Computed values

1. triclinic BiNi2Fe (P-1, no. 2): r2SCAN+rVV10 density 9.50 g/cc, E_compound − E_competing phases 47 meV/atom, cohesive energy (E_coh) 4.37 eV per atom, total DOS at the Fermi energy 0.56 per eV per atom
2. triclinic Ge3WN4 (P-1, no. 2): r²SCAN density 6.60 g/cc, E_compound − E_competing phases 33 meV/atom, cohesive energy (E_coh) 5.08 eV per atom
3. monoclinic HgGe2Bi2 (Pm, no. 6): r2SCAN+rVV10 density 8.79 g/cc, E_compound − E_competing phases 37 meV/atom, cohesive energy (E_coh) 2.75 eV per atom, total DOS at the Fermi energy 0.12 per eV per atom
4. triclinic RuScAg2O5 (P-1, no. 2): r²SCAN density 6.01 g/cc, E_compound − E_competing phases 55 meV/atom, cohesive energy (E_coh) 4.86 eV per atom
5. orthorhombic MnCuSiO4 (Pnma, no. 62): r2SCAN+U density 4.46 g/cc, E_compound − E_competing phases 65 meV/atom, total DOS at the Fermi energy 0.19 per eV per atom
6. orthorhombic Mn3BaS4 (Cmc21, no. 36): r²SCAN density 3.86 g/cc, cohesive energy (E_coh) 4.35 eV per atom
7. CoNb2Mo2S8 (Imm2): r2SCAN+rVV10 density 4.87 g/cc, cohesive energy (E_coh) 5.24 eV per atom
8. trigonal Sn2TiAs4 (P3m1, no. 156): r2SCAN+rVV10 density 6.36 g/cc, E_compound − E_competing phases 70 meV/atom, cohesive energy (E_coh) 3.74 eV per atom, total DOS at the Fermi energy 0.35 per eV per atom
9. Cu5TeS4 (Pc): r²SCAN density 5.19 g/cc, E_compound − E_competing phases 11 meV/atom, cohesive energy (E_coh) 3.60 eV per atom, total DOS at the Fermi energy 0.66 per eV per atom
10. orthorhombic MnY4N5 (Immm, no. 71): r²SCAN density 5.84 g/cc, E_compound − E_competing phases 42 meV/atom, cohesive energy (E_coh) 6.01 eV per atom
11. tetragonal Ti2La3N5 (I4/mmm, no. 139): r²SCAN density 6.35 g/cc, E_compound − E_competing phases 22 meV/atom, cohesive energy (E_coh) 6.18 eV per atom, total DOS at the Fermi energy 0.39 per eV per atom
12. MnAlZrO5 (P21/c): r2SCAN+U density 5.20 g/cc, E_compound − E_competing phases 66 meV/atom